Computed values

According to DFT-PBEsol, a neutral rubidium-site vacancy in Rb2CdCl2Br2 (space group I4/mmm, tetragonal) (periodic cell with 35 atoms) has a cell spin magnetic moment of 0.998 μB and a largest local spin magnetic moment μ_spin of 0.117 μB.
At the DFT (r2SCAN) level, oxygen on the nitrogen site in NiCN2 (nickel carbodiimide) (space group Cmcm, orthorhombic) (1 in every 16 substituted) (remark: doubtful) shows a cell spin magnetic moment of 0.038 μB and a largest local spin magnetic moment μ_spin of 1.513 μB.
According to DFT-PBEsol, Al substituting for Sn in SnZrCl6 (space group R-3) (1 in 4) (remark: doubtful) has a cell spin magnetic moment of 0.500 μB and a largest local spin magnetic moment μ_spin of 0.082 μB.
At the GAM level, ruthenium on the bismuth site in Bi2O2Se (bismuth oxyselenide) (space group I4/mmm, tetragonal) (3.85% Ru-doped) shows a cell spin magnetic moment of 5 μB and a largest local spin magnetic moment μ_spin of 3.412 μB.
At the DFT-PBEsol level, a neutral Al vacancy (site 3 of 4) in In3GaAl4N8 (space group Cm) (32-atom cell) (remark: doubtful: the cell isn't fully relaxed) shows a cell spin magnetic moment of 2.438 μB and a largest local spin magnetic moment μ_spin of 0.505 μB.
According to HSEsol, Y substituting for Ba in BaAuSb (space group P63/mmc) (1 in 8) has a cell spin magnetic moment of 1 μB and a largest local spin magnetic moment μ_spin of 0.135 μB.
At the DFT (r2SCAN) level, a neutral F vacancy (7-fold site) in Ba4CaF10 (space group I4/m) (30-atom cell) shows a cell spin magnetic moment of 1 μB and a largest local spin magnetic moment μ_spin of 0.042 μB.
According to DFT (r2SCAN), gadolinium on the indium site in InSb (indium antimonide) (25% Gd-doped) has a cell spin magnetic moment of 7 μB and a largest local spin magnetic moment μ_spin of 7.116 μB.
According to DFT-PBEsol, a neutral Na vacancy (site 1 of 2) in Na2PbMnBr6 (space group R3) (30-atom cell) has a cell spin magnetic moment of 14 μB and a largest local spin magnetic moment μ_spin of 4.396 μB.
According to optPBE-vdW, Bi substituting for S in a sheet of GdSI (1 in 12) (remark: doubtful: the run may have ended in a false, metastable or unconverged electronic or spin state) has a cell spin magnetic moment of 85 μB.
At the DFT-PBEsol level, barium on the cesium site in Cs2MoF6 (space group P-3m1, trigonal) (1 in every 6 substituted) shows a cell spin magnetic moment of 7 μB.
At the DFT-PBEsol level, scandium on the titanium site in tetragonal strontium titanate (1 in every 8 substituted) (remark: doubtful) shows a cell spin magnetic moment of 0.160 μB and a largest local spin magnetic moment μ_spin of 0.009 μB.